Simulation summary

We ran RPBE//rev-vdW-DF2 on the reaction Ir(acac)2* + O* → Ir(acac)* + CH3C(O)2CHC(CH3)O* on Ir(111) (acac: acetylacetonate) (remark: the saddle is only one stage's, and another may be higher; a lower path, on which other bonds change too, may exist; a much lower path may exist; DFT didn't follow the whole path) and found that its Ea relative to separately adsorbed reactants is 2.66 eV.

When the reaction cyclo[C(CHCH)CHCHCHCHCH]* + O* → cyclo[C(CHCH)CCHCHCHCH]* + OH* on Ru(10-15) is calculated with rev-vdW-DF2 (remark: this method missed its lab check), the Ea relative to separately adsorbed reactants is 1.66 eV.

We ran rev-vdW-DF2 on the Langmuir–Hinshelwood step cyclo[CCCH2CH2CCHCH2CH](a) + O(a) → cyclo[CCCH2CH2CCCH2CH](a) + OH(a) over Rh(211) (remark: this method missed its lab check) and found that its Ea relative to separately adsorbed reactants is 1.31 eV.

When the reaction cyclo[C(CHCH)CHCHCHCHCH]* + O* → cyclo[C(CHCH)CCHCHCHCH]* + OH* on Mo(321) is calculated with rev-vdW-DF2 (remark: this method missed its lab check; the barrier may be too low, as DFT didn't follow the whole path; a lower minimum lies just before the saddle), the Ea relative to separately adsorbed reactants is 1.40 eV.